According to r²SCAN, Ca2PtAg (space group P21/m) has a plasma frequency of 3.93 eV, a rms Fermi velocity of 6.24 ×10⁵ m/s, a resistivity times mean free path of 21.3 ×10⁻¹⁶ Ω m², a lowest plasma frequency of 3.28 eV, a highest plasma frequency of 4.40 eV and a resistivity times mean free path along best axis of 17.6 ×10⁻¹⁶ Ω m². At the r²SCAN level, Cu5Pt5Y2 (space group Pmmm) shows a plasma frequency of 4.56 eV, a rms Fermi velocity of 6.45 ×10⁵ m/s, a resistivity times mean free path of 16.4 ×10⁻¹⁶ Ω m², a lowest plasma frequency of 4.11 eV, a highest plasma frequency of 5.08 eV and a resistivity times mean free path along best axis of 13.7 ×10⁻¹⁶ Ω m². According to r²SCAN, AuY3 (space group Cmcm) has a plasma frequency of 2.21 eV, a rms Fermi velocity of 2.51 ×10⁵ m/s, a resistivity times mean free path of 29.0 ×10⁻¹⁶ Ω m², a lowest plasma frequency of 1.51 eV, a highest plasma frequency of 3.02 eV and a resistivity times mean free path along best axis of 17.0 ×10⁻¹⁶ Ω m². According to r²SCAN, Pt2ZnIn (space group I4/mmm) has a plasma frequency of 7.33 eV, a rms Fermi velocity of 12.1 ×10⁵ m/s, a resistivity times mean free path of 11.6 ×10⁻¹⁶ Ω m², a lowest plasma frequency of 6.16 eV, a highest plasma frequency of 9.24 eV and a resistivity times mean free path along best axis of 7.38 ×10⁻¹⁶ Ω m².